First-principles data

[DFT (PBEsol)] hexagonal Pd2Ge (No. 189), (0001)-plane biaxial strain: +3% (remark: without LO-TO splitting): ω_max(Γ) = 229 1/cm
[DFT (PBEsol)] BeO (No. 176), under 6 GPa (remark: without LO-TO splitting): ω_max(Γ) = 1084 1/cm [observed: BeO (bromellite, P63mc) at ambient pressure: highest zone-centre phonon = 1097 cm⁻¹ (Raman)]